tetragonal Mo5Si3 in I4/mcm, tetragonal, stoichiometric compound by r²SCAN + transition-state theory with r²SCAN vibrations (remark: this method missed its lab check on diffusion in compounds; a lower path may exist) -> activation energy for net-transport (non-tracer) diffusion of Mo in the basal plane at 300 °C 5.66 eV, base-10 logarithm of the in-plane (basal) diffusion coefficient of Mo for net transport rather than tracer motion, in cm²/s, at 100 °C -75.6, base-10 logarithm of the in-plane (basal) diffusion coefficient of Mo for net transport rather than tracer motion, in cm²/s, at 300 °C -48.9, base-10 logarithm of the in-plane (basal) diffusion coefficient of Mo for net transport rather than tracer motion, in cm²/s, at 400 °C -41.5, pre-exponential factor of the net-transport (non-tracer) diffusion coefficient of Mo in the basal plane 8 cm²/s, basal-plane activation volume ΔV* of the net-transport diffusion coefficient of Mo (not the tracer coefficient) 1.26 atomic volumes
rhombohedral Al5Mo in R-3c, rhombohedral, stoichiometric compound by r²SCAN + transition-state theory with r²SCAN vibrations (remark: this method missed its lab check on diffusion in compounds; a lower path may exist) -> activation energy for net-transport (non-tracer) diffusion of Mo in the basal plane at 300 °C 4.98 eV, base-10 logarithm of the in-plane (basal) diffusion coefficient of Mo for net transport rather than tracer motion, in cm²/s, at 100 °C -65.8, base-10 logarithm of the in-plane (basal) diffusion coefficient of Mo for net transport rather than tracer motion, in cm²/s, at 300 °C -42.3, base-10 logarithm of the in-plane (basal) diffusion coefficient of Mo for net transport rather than tracer motion, in cm²/s, at 400 °C -35.8, pre-exponential factor of the net-transport (non-tracer) diffusion coefficient of Mo in the basal plane 30 cm²/s, basal-plane activation volume ΔV* of the net-transport diffusion coefficient of Mo (not the tracer coefficient) 0.51 atomic volumes